## tetragonal HfPd6Al (#123), neutral palladium vacancy (V(Pd)) (next to 2 Al, 2 Hf and 8 Pd), 32-atom simulation cell, with respect to the elemental phases
PET-OMat-S (machine-learned potential) results
formation energy: 1.86 eV

## hexagonal CaZnGe (#187), neutral calcium vacancy (V(Ca)) (site 1 of 2), 36-atom simulation cell, with respect to the elemental phases
PET-OMat-S (machine-learned potential) results
formation energy: 2.68 eV

## monoclinic NiAg8In5 (#6), neutral nickel-on-silver antisite defect (Ni(Ag)) (site 7 of 8), 28-atom simulation cell, with respect to the elemental phases
r2SCAN+rVV10 results
formation energy: 0.38 eV

## trigonal In3Al3PSb5 (#156), neutral antimony-on-indium antisite defect (Sb(In)) (next to 4 Sb), 36-atom simulation cell, with respect to the elemental phases
SOGGA results
formation energy: 1.26 eV